Computed values

compound & space group & functional & remark & result & measured \\
\hline
ZnAlON & No. 156 & the study of doping limits (r2SCAN, against HSE06's band edges) & - & E_pin(p-type) − E_VBM 2.37 eV & - \\
Ba₂MnRuO₆ & No. 166 & HSE06 & the magnetic order is undecided & magnetic moment 0.1 μ_B/atom & - \\
Mg₃HfCu₈ & No. 156 & revTPSS & - & magnetic moment 0.0 μ_B/atom & - \\
Cu₈CoV₇O₃₂ & No. 42 & r2SCAN+U+rVV10 & - & maximum atomic magnetic moment μ_max 1.72 Bohr magnetons; magnetization 0.00 T; FM stabilisation energy against the most favourable competing order -10 meV per magnetic atom & - \\
SrGa4O7 & C2/c & r²SCAN & - & electronic dielectric permittivity ε_el (r2SCAN meta-GGA) 3.12 & - \\
Na₂AgP(0001) & No. 194 & r²SCAN & - & electron work function 1.4 eV & - \\
Ca₂Si₅N₈ & No. 9 & HSE06 & - & calculated band-gap energy 4.7 eV & optical gap = 4.44 eV (monoclinic) \\
TaNb₂B₄(015) & No. 71 & r²SCAN & - & surface energy γ 2.9 J/m² & - \\
Cu₂CdSiSe₃S(001) & No. 8 & r2SCAN+rVV10 & - & surface energy γ 0.5 J/m² & - \\
ZnTiNb₂O₈ & No. 15 & HSE06 & - & formation energy per atom -2.7 eV/atom & - \\
Bi4O4Se3 & Amm2 & HSE06 & - & calculated band-gap energy 1.2 eV & - \\
YScO₃ & No. 62 & HSE06 & - & calculated minimum direct energy gap 6.33 eV; calculated fundamental gap including spin–orbit effects 6.32 eV & YScO3 (amorphous): band gap = 6.0 eV (film) \\